DFT results

HSE06 predicts that the point defect V_Al in theta-Al2O3 (charge -1, spin 1, on the Al site with 4 O at a mean 1.77 Å, about C2h symmetry, nucleus: Al with 4 O at 1.73 to 1.80 Å, 3.2 Å from the atom with the most spin, mean of 2 alike) (remark: the sign means little, as η is near 1) has a ²⁷Al nuclear quadrupole coupling constant (NQCC) of -5.26 MHz and a η_EFG of 0.95.
HSE06 predicts that a vacancy of N next to interstitial H in wurtzite AlN (P63mc) (charge -1, spin 1/2, about C1 symmetry, nucleus: Al with 1 H at 1.65 Å and 3 N at 1.94 to 1.96 Å, 3.08 Å from the atom with the most spin, mean of 2 alike) has a ²⁷Al nuclear quadrupole coupling constant (NQCC) of 8.77 MHz, a η_EFG of 0.71, a site spin magnetisation (Voronoi-cell integration) of 0.118 electrons, a s-orbital spin population in the atom's PAW sphere of 0.011 electrons, a p contribution to the site's PAW-sphere spin magnetisation of 0.019 electrons and a d-orbital spin population in the atom's PAW sphere of 0.011 electrons.